{"formula": "Mg8AuZn2", "sg": "Immm, No. 71", "xc": "r2SCAN", "average partial charge on magnesium by Bader partitioning [e]": 1.41, "average partial charge on gold by Bader partitioning [e]": -4.36, "average partial charge on zinc by Bader partitioning [e]": -3.46}